## cadmium beryllium mercury telluride CdBe$_{2}$HgTe$_{4}$ (space group I$\bar{4}$)
HSE06 hybrid DFT results
hole mass (harmonic mean over directions): 0.256 m_e

## aluminum gallium titanium oxide AlGa$_{3}$Ti$_{2}$O$_{10}$ (space group Cm)
DFT (PBEsol) results
remark: doubtful
hole mass (harmonic mean over directions): 1.155 m_e

## RbVN2 (space group I-42d)
vdW-DF-cx results
hole mass (harmonic mean over directions): 0.424 m_e

## Ba1 O5 Se2 (space group C2/c), 2D form, 2 layers
rVV10 results
remark: doubtful
hole mass (harmonic mean over directions): 3.648 m_e

## Rb2MgClBr3 (space group Immm)
HSE12+SOC results
remark: doubtful
hole mass (harmonic mean over directions): 2.466 m_e

## lithium calcium arsenide LiCaAs (space group P4/nmm)
r2SCAN meta-GGA results
hole mass (harmonic mean over directions): 0.361 m_e

## Br1 O2 Sr1 Tl1 (space group P2$_{1}$/m)
PBEsol+D3(BJ) results
remark: doubtful
hole mass (harmonic mean over directions): 3.718 m_e

## Fr-K-Au-Bi compound FrK$_{2}$Au$_{3}$Bi$_{2}$ (space group R$\bar{3}$m)
r2SCAN meta-GGA results
hole mass (harmonic mean over directions): 0.312 m_e
shear modulus (Hill average): 9.83 GPa
Young's modulus (Hill average): 25.23 GPa
elastic constant C11: 28.40 GPa
elastic constant C12: 12.85 GPa
elastic constant C13: 14.84 GPa

## Bi3 In1 S1 Se1 Te4 (space group Cm)
r2SCAN+D3(BJ) results
remark: doubtful
hole mass (harmonic mean over directions): 0.301 m_e

## Pt2 Se5 Te1 Zr1 (space group Cm)
TASK results
hole mass (harmonic mean over directions): 0.858 m_e

## B2 Li2 S1 Se3 (space group C2)
DFT (PBEsol) results
hole mass (harmonic mean over directions): 0.390 m_e
shear modulus (Hill average): 30.15 GPa
Young's modulus (Hill average): 77.63 GPa
highest zone-centre vibration of the computed cell: 659.0 cm⁻¹
energy of mixing from LiBSe2 and LiBS2 in the I-42d structure: 1.266 meV/atom
Poisson's ratio (Hill average): 0.287

## As3 O12 Sb1 Sc4 (space group R3m)
MS2 results
remark: doubtful
hole mass (harmonic mean over directions): 1.844 m_e

## H4 I8 La3 Sc1 (space group Imm2)
DFT-LDA results
hole mass (harmonic mean over directions): 2.270 m_e

## lead scandium bismuth oxide Pb$_{2}$ScBiO$_{6}$ (space group R$\bar{3}$)
DFT (PBEsol) results
remark: doubtful
hole mass (harmonic mean over directions): 1.452 m_e

## Ge1 O8 Si1 Sn1 Zr1 (space group P1)
r2SCAN meta-GGA results
remark: doubtful
hole mass (harmonic mean over directions): 4.285 m_e

## potassium cadmium chloride K$_{2}$CdCl$_{4}$ (space group C2/m)
r2SCAN meta-GGA results
remark: doubtful
hole mass (harmonic mean over directions): 1.416 m_e

## orthorhombic Ga2 Mn1 O8 W1 (space group Cmmm)
r2SCAN+rVV10 results
remark: doubtful
hole mass (harmonic mean over directions): 2.828 m_e

## Ag1 La1 S1 Sr1 Te2 (space group Cmcm)
BEEF-vdW results
hole mass (harmonic mean over directions): 0.595 m_e

## AgNi2GaF8 (space group Cmmm)
r2SCAN meta-GGA results
remark: doubtful
hole mass (harmonic mean over directions): 3.023 m_e

## Ag1 B1 O2 (space group C2/c)
N12 results
hole mass (harmonic mean over directions): 1.818 m_e

## magnesium cadmium telluride Mg$_{4}$CdTe$_{5}$ (space group R3m)
r2SCAN meta-GGA results
hole mass (harmonic mean over directions): 0.426 m_e

## potassium sodium iodide KNa$_{4}$I$_{5}$ (space group Immm)
WC results
hole mass (harmonic mean over directions): 0.858 m_e

## CsRbAg2SSe (space group Pm)
r2SCAN meta-GGA results
remark: doubtful: two programs disagree under PBEsol
hole mass (harmonic mean over directions): 1.371 m_e

## barium molybdenum tungsten oxide Ba$_{6}$Mo$_{3}$WO$_{18}$ (space group R3)
GAM results
hole mass (harmonic mean over directions): 6.867 m_e

## Ge1 Mg2 O8 Sn2 (space group C2/m)
DFT (PBEsol) results
hole mass (harmonic mean over directions): 2.750 m_e
shear modulus (Hill average): 43.14 GPa
Young's modulus (Hill average): 113.0 GPa
Poisson's ratio (Hill average): 0.309
longitudinal speed of sound in a polycrystal: 5.439 km/s

## ZnSnGeO5 (space group C2/c)
r2SCAN meta-GGA results
remark: doubtful
hole mass (harmonic mean over directions): 1.534 m_e

## Cs2 H1 Pb1 Sb1 (space group P2$_{1}$/m)
DFT (PBEsol) results
remark: doubtful: the gap is so narrow that the bands may be inverted
hole mass (harmonic mean over directions): 0.498 m_e

## Cl1 Cs1 F2 (space group Pnnm)
r2SCAN+D3(BJ)-ATM results
remark: doubtful: it relaxed to a cell whose proportions differ from the given one's by over 8%
hole mass (harmonic mean over directions): 4.206 m_e

## magnesium manganese iodide Mg$_{2}$MnI$_{6}$ (space group P$\bar{3}$1m)
LAK results
remark: doubtful
hole mass (harmonic mean over directions): 1.121 m_e

## chromium gallium sulfide CrGaS$_{3}$ (space group Cmc2$_{1}$)
vdW-DF2 results
remark: doubtful
hole mass (harmonic mean over directions): 2.276 m_e

## lanthanum chromium chloride LaCrCl$_{6}$ (space group Fm$\bar{3}$m)
HSE06 hybrid DFT results
remark: doubtful
hole mass (harmonic mean over directions): 1.792 m_e

## Ba1 Mg1 O8 S2 (space group R$\bar{3}$)
DFT (PBEsol) results
remark: doubtful
hole mass (harmonic mean over directions): 2.765 m_e